{"formula": "hexagonal Y3Si5", "sg": "P-62c, no. 190", "xc": "r2SCAN, from the optical spectrum", "free-carrier plasma energy [eV]": 3.10}
{"formula": "L21 Ni2TiIn", "xc": "revTPSS", "volume [Å3/atom]": 13.7}
{"formula": "tetragonal ErCo2Si2", "sg": "I4/mmm, no. 139", "xc": "DFT (r2SCAN)", "modulus of elasticity in shear [GPa]": 111, "modulus of elasticity [GPa]": 271}
{"formula": "V5C2", "sg": "P-1", "xc": "DFT (r2SCAN)", "magnetic moment [Bohr magnetons per atom]": 0.00}
{"formula": "monoclinic Ag3Al5", "sg": "Cm, no. 8", "xc": "DFT (r2SCAN)", "K0 [GPa]": 101}
{"formula": "rhombohedral Ni2CuSi4", "sg": "R-3m, no. 166", "xc": "DFT (r2SCAN)", "volume [Å3/atom]": 13.2}
{"formula": "rhombohedral Dy3CrO6", "sg": "R-3, no. 148", "xc": "r2SCAN+U", "K0 [GPa]": 166}
{"formula": "monoclinic Sr3Al2O6", "sg": "P2_1, no. 4", "xc": "hybrid DFT (HSE06)", "static relative permittivity": 12.2}
{"formula": "Cs2PaF6", "sg": "P-3m1", "xc": "r2SCAN+rVV10", "maximum zone-center phonon frequency without the nonanalytic correction [cm^-1]": 527}
{"formula": "tetragonal RbLiBeTe2", "sg": "I-4m2, no. 119", "xc": "r2SCAN+rVV10", "modulus of elasticity in shear [GPa]": 17, "modulus of elasticity [GPa]": 43}
{"formula": "Ti3Al", "sg": "P63/mmc", "xc": "r2SCAN, with independent particles", "extinction coefficient κ of the film at a wavelength of 248 nm": 2.06, "refractive index n of the film at 248 nm": 1.60}
{"formula": "tetragonal Ti2NbO6", "sg": "P4_2/mnm, no. 136", "xc": "DFT (r2SCAN)", "volume [Å3/atom]": 10.9}